When diffusion of Ru along the Rh(111)–β-Si$_3$N$_4$(0001) coincidence boundary (matched at 25:3 surface cells, rotated by 30°, Si3N4 strained by 2% and 2%) is calculated with r2SCAN meta-GGA (remark: this method missed its lab check; an idealized interface), the migration barrier of the pair of substitutional Ru and a vacancy on Rh sites (along [-101]) is 2.41 eV, the migration barrier of the pair of substitutional Ru and a vacancy on Rh sites (along [1-21]) is 2.41 eV, the migration barrier of the Ru interstitial or interstitialcy (along [-101]) is 2.61 eV and the migration barrier of the Ru interstitial or interstitialcy (along [1-21]) is 2.61 eV.